DFT results

a shorted capacitor of tetragonal (P4mm) PbTiO3 (001) on SrO-ended SrRuO3(001) and under Au(001), 17 cation planes thick, ending in TiO2, cubic perovskite SrRuO3 and fcc Au strained to fit the film, abrupt single-domain model, polarized away from the top interface, reached by spontaneous reversal from the opposite polarity | r²SCAN+rVV10 (remark: not checked against measurements; the top electrode is strained by up to 5.7%) | out-of-plane strain in the film's middle (relative to the bulk at the same in-plane lattice) -3.2 %
short-circuited Au(001)/PbTiO₃(001)/Au(001) capacitor with a tetragonal P4mm film, 17 cation planes thick, ending in TiO2, fcc Au strained to fit the film, abrupt single-domain model | r²SCAN+rVV10 (remark: not checked against measurements; the electrode is strained by up to 5.7%) | out-of-plane strain in the film's middle (relative to the bulk at the same in-plane lattice) -2.1 %
short-circuited TiC(111)/ZnO(0001)/TiC(111) capacitor with a wurtzite film and Ti-terminated electrodes, 8 cation planes thick, rock-salt TiC strained to fit the film, single domain | r²SCAN+rVV10 (remark: not checked against measurements; the electrode is strained by up to 5.7%; an interface reacted) | out-of-plane strain in the film's middle (relative to the bulk at the same in-plane lattice) 0.5 %
short-circuited capacitor of tetragonal P4mm PbTiO₃(001) with VN(001) electrodes, 16 cation planes thick, ending in TiO2 below and PbO above, rock-salt VN strained to fit the film, abrupt single-domain model, polarized toward the top interface | r²SCAN+rVV10 (remark: not checked against measurements; the electrode is strained by up to 5.3%) | out-of-plane strain in the film's middle (relative to the bulk at the same in-plane lattice) -0.1 %
short-circuited HfN(111)/Zn₀.₆₇Mg₀.₃₃O(0001)/HfN(111) capacitor with a wurtzite film and N-terminated electrodes, 8 cation planes thick, ordered alloy with zigzag chains of the rarer cation, rock-salt HfN strained to fit the film, abrupt single-domain model | r²SCAN+rVV10 (remark: not checked against measurements; an electrode reconstructed) | out-of-plane strain in the film's middle (relative to the bulk at the same in-plane lattice) -0.2 %